Au6Cu11Na2 [#166]
functional: r2SCAN
enthalpy of formation: -0.07 eV atom⁻¹

W2O2Te3Se4Cl8 [#9]
functional: r2SCAN+rVV10
enthalpy of formation: -0.91 eV atom⁻¹

PdK2O2 [#71]
functional: HSE06
calculated electronic band gap: 3.35 eV

RbSb2O3I [R3m]
functional: r2SCAN
ρ_calc: 4.46 g/cm^3
energy relative to competing phases: 13 meV atom⁻¹
energy of cohesion: 3.72 eV atom⁻¹